Calculated properties

crystal  symmetry  system  functional  result
orthorhombic CoPS  Pmn2<sub>1</sub>  +2% uniaxial strain along [100]  DFT (PBEsol)  ΔE vs. the undeformed cell 3.973 meV/atom; applied uniaxial stress (σ > 0 for tension) 4.895 GPa
tetragonal La<sub>4</sub>Pd<sub>3</sub>O<sub>8</sub>  I4/mmm  +1.6% biaxial strain in the (001) plane, other dimensions held  PBEsol+DMFT  computed energy band gap 0.0 eV
rhombohedral YSc<sub>2</sub>AlN<sub>4</sub>  R-3m  -  PET-OMat-S (machine-learned potential)  polycrystalline shear modulus in the Voigt-Reuss-Hill approximation 118.5 GPa; polycrystalline Young's modulus (Hill) 294.3 GPa; second-order elastic constant C<sub>11</sub> 360.1 GPa; second-order elastic constant C<sub>12</sub> 125.2 GPa; second-order elastic constant C<sub>13</sub> 82.05 GPa; second-order elastic constant C<sub>33</sub> 412.3 GPa
Y2Rh3Cu  R-3m  -  hybrid DFT (HSE06)  computed energy band gap 0.0 eV